Nb₂VMn₃Al₆ (Imm2) by GGA-PBEsol → transverse sound velocity vt of the polycrystalline aggregate 3.249 km/s, elastic-constant Debye temperature TD 456.6 K
ScSnTe (P4/nmm), +0.5% biaxial strain in the (001) plane by GGA-PBEsol → lowest optical-branch frequency at the BZ center (negative for an imaginary mode) 42.64 cm-1
NaBa₂AgBr₆ (R3) by rev-vdW-DF2 → calculated minimum direct band gap 2.883 eV
Ga₃Al₂N₄P (R3m), +1% biaxial strain in the (10-10) plane by HSE12 → E_strained − E_unstrained 2.720 meV per atom, half-trace of the in-plane stress tensor (compression negative) 3.524 GPa
ZrNi₂Si₂ (I4/mmm) by LAK → DOS within ~0.2 eV of EF 0.551 states/eV per atom
CaNi3B (P4mm) by r²SCAN → DOS within ~0.2 eV of EF 0.491 states/eV per atom
Ga₂Al₃P₃Bi₂ (Imm2) by PET-OMAD-S (machine-learned potential) → E_f -0.18 eV atom⁻¹
Au₂HgGeS₂Te₂ (Fmm2) by GGA-PBEsol (remark: without LO-TO splitting) → top zone-centre optical mode 302 cm-1
YScIn2N4 (P4mm) by PET-OMAD-S (machine-learned potential) → lowest optical-branch frequency at the BZ center (negative for an imaginary mode) 103.0 cm-1
MgTaGe (P4/nmm) by PET-OMAD-S (machine-learned potential) → cell volume per atom 18.3 Å3/atom
YGa (Cmcm) by r²SCAN+SOC → DOS within ~0.2 eV of EF 0.729 states/eV per atom, Fermi velocity averaged over the Fermi surface 2.974 10⁵ m/s
Cd2HgMg2S5 (R3m) by MACE-MPA-0 (machine-learned potential) → C44 12.88 GPa, Poisson's ratio (Voigt–Reuss–Hill average) 0.365, longitudinal wave velocity of the polycrystalline aggregate 4.139 km/s, transverse sound velocity vt of the polycrystalline aggregate 1.911 km/s, elastic-constant Debye temperature TD 218.6 K
In₃Ga₅N₈ (P3m1) by OFR2 → electron band mass 0.07 m0
Y2PdAuAl4 (Amm2) by r²SCAN → calculated band gap 0.00 eV
P₄SeS (P1̄) by optB88-vdW (remark: doubtful: it includes the strain energy of another functional's geometry) → E_f -0.03 eV atom⁻¹
Pd2AuIn2 (P3m1) by GGA-PBEsol → basal-plane ρλ 9.341 10⁻¹⁶ Ω m², ρ × λ parallel to the c axis 17.05 10⁻¹⁶ Ω m², Poisson's ratio (Voigt–Reuss–Hill average) 0.397, longitudinal wave velocity of the polycrystalline aggregate 3.771 km/s, transverse sound velocity vt of the polycrystalline aggregate 1.556 km/s, elastic-constant Debye temperature TD 196.9 K